DFT results

| formula | symmetry | system | theory | result |
|---|---|---|---|---|
| Sn2Se | P6_3/mmc | - | DFT (r2SCAN) | volumetric mass density 6.599 g/cm3; mean nearest-neighbour (NN) spacing 2.957 Å; unit-cell edge length a 3.775 Å; c-axis lattice parameter 12.90 Å; mean Sn-site bond distance (CN = 6) 3.119 Å |
| Al4Ni5Mo | P4/mmm | +1.5% biaxial strain in the (001) plane | MS2 | theoretical energy gap 0.00 eV |
| Ti3S2SeTe3 | R3 | - | r2SCAN+D3(BJ) | N(E) within ~0.2 eV of E_F 0.383 states/eV per atom |
| PbCdRb2Te4 | P4/nbm | - | DFT (r2SCAN) | cell volume per atom 37.7 Å3/atom |